| compound | system | theory | result |
|---|---|---|---|
| Ge(110) with one H on each top Ge atom | etch step (*Ge)(*GeH)GeBr2 + Br2(g) → (*GeH)GeBr3 + *GeBr (Br2 breaking the Ge-Ge back bond; once the site has reacted with 1 HBr), surface unit cell of 1.36 nm² | r2SCAN+rVV10 | zero-point correction to the adsorption energy before reaction 0.01 eV; zero-point correction to the reaction energy (from the separated reactants to the product) 0.04 eV |
| H-terminated Si(110) (one H per surface Si atom) | etch step (*Si)(*SiH)2Si• + CCl4(g) → (*Si)(*SiH)2SiCl + CCl3(g) (the dangling bond taking Cl from CCl4), 1.25 nm² supercell | r2SCAN+rVV10 | zero-point correction to the adsorption energy before reaction 0.02 eV; zero-point correction to the reaction energy (from the separated reactants to the separated products) -0.01 eV |